Calculated properties

free-standing rutile (P42/mnm) TiO2(101) slab with 6 cation layers, 2×1 lateral supercell (A = 50 Å²), top and bottom surfaces each carrying 1 NH3 / r2SCAN+rVV10 (remark: not checked against measurements) / surface stress along the 9.17 Å cell edge (tensile positive): 0.31 N/m / surface stress component perpendicular to the 9.17 Å axis (positive in tension): 0.02 N/m / shear surface stress along the 9.17 Å cell edge (absolute value): 0.08 N/m